DFT results

Within DFT-PBEsol, LiLaSb2 (space group P4/nmm) is found to have an electron-phonon resistivity at 300 K of 30.0 μΩ-cm.